Calculated properties

We ran PBEsol+SOC on PrRhNiGeSb [P4/nmm] and found that its electronic DOS in a window of about ±0.2 eV centered on the Fermi energy is 2.093 states/eV per atom, its largest on-site spin moment is 1.863 Bohr magnetons and its maximum absolute site-resolved orbital moment m_orb is 1.772 Bohr magnetons.
We ran SCAN+rVV10 on AgCu [R-3m] (uniaxial strain ∥ [0001]: -1.5%) and found that its electronic DOS in a window of about ±0.2 eV centered on the Fermi energy is 0.271 states/eV per atom, its average electron speed at the Fermi level is 12.76 10⁵ m/s, its strain energy is 2.120 meV per atom and its uniaxial stress σ (positive in tension) is -2.368 GPa.
We ran TASK on NaGaBi [C2/m] (under +3.6% shear between [100] and [010]) and found that its electronic DOS in a window of about ±0.2 eV centered on the Fermi energy is 0.022 states/eV per atom.
When PdAu2 [C2/m] is calculated with TM, the electronic DOS in a window of about ±0.2 eV centered on the Fermi energy is 0.361 states/eV per atom.
We ran vdW-DF on TiIrCo4 [F-43m] and found that its electronic DOS in a window of about ±0.2 eV centered on the Fermi energy is 1.257 states/eV per atom, its spin polarisation near the Fermi level is -60.23 % and its largest on-site spin moment is 1.413 Bohr magnetons.
When Hf2Pd3Ag [P4mm] is calculated with LAK, the electronic DOS in a window of about ±0.2 eV centered on the Fermi energy is 0.320 states/eV per atom.
When Au3B2 [Imma] (on the lattice of Ir3B2) is calculated with SG4, the electronic DOS in a window of about ±0.2 eV centered on the Fermi energy is 0.346 states/eV per atom.
We ran r2SCAN on Ti4CoCu [P4/mmm] (same cell size and shape as Ti4CoAg) and found that its electronic DOS in a window of about ±0.2 eV centered on the Fermi energy is 0.713 states/eV per atom, its spin polarisation near the Fermi level is 6.43 % and its largest on-site spin moment is 1.301 Bohr magnetons.